Computed values

* tetragonal ZrWTe8 (space group P422, #89): DFT-PBEsol formation energy -0.30 eV/atom
* hexagonal ReMoS2Se2 (space group P-6m2, #187): DFT-PBE (remark: doubtful: it includes the strain energy of another functional's geometry) formation energy -0.45 eV/atom
* orthorhombic TaNbSb2 (space group Imm2, #44): DFT-PBEsol formation energy -0.13 eV/atom
* trigonal HgO (space group P3_221, #154): SevenNet-0 (machine-learned potential) (remark: doubtful: it includes the strain energy of another functional's geometry) formation energy -0.30 eV/atom; vs observed: formation enthalpy = -89.54 kJ/mol (red hexagonal)
* TaZrPt2Te8 (space group P2/m): PET-MAD-S 1.6 (machine-learned potential) (remark: doubtful: it relaxed to a cell whose proportions differ from the given one's by over 8%) formation energy -0.49 eV/atom
* hexagonal MoReSe4 (space group P-6m2, #187): DFT-PBE (remark: doubtful: it includes the strain energy of another functional's geometry) formation energy -0.34 eV/atom
* trigonal GeBi2In2S7 (space group P-3m1, #164): DFT (LDA) (remark: doubtful: it includes the strain energy of another functional's geometry) formation energy -0.50 eV/atom
* V2Se5 (space group Cmmm): PET-OMat-S (machine-learned potential) formation energy -0.27 eV/atom
* cubic La3Tl (space group Pm-3m, #221): DFT-r2SCAN formation energy -0.32 eV/atom
* CsLiMn3O6 (space group C2): r²SCAN+rVV10 (remark: doubtful: it includes the strain energy of another functional's geometry) formation energy -1.99 eV/atom
* monoclinic SnSi3O8 (space group C2/m, #12): DFT-r2SCAN formation energy -2.56 eV/atom
* Sr2BiNbO6 (space group P4/mmm): DFT-PBE formation energy -2.28 eV/atom
* orthorhombic AlB3N4 (space group Imm2, #44): PET-MAD-S 1.6+D3(BJ) (machine-learned potential) formation energy -0.99 eV/atom
* orthorhombic RbKAl2H8 (space group Cmmm, #65): r²SCAN+rVV10 formation energy -0.26 eV/atom
* SnCdO2 (space group P4mm): optB88-vdW formation energy -1.26 eV/atom
* hexagonal ZrSiC2 (space group P6_3mc, #186): DFT-r2SCAN (remark: doubtful: it includes the strain energy of another functional's geometry) formation energy -0.11 eV/atom